Computed values

HSE06+BSE gives KSr2O6I (space group R-3) (+1.5% (11-20) biaxial strain) a 589 nm refractive index with excitonic contributions included of 1.879.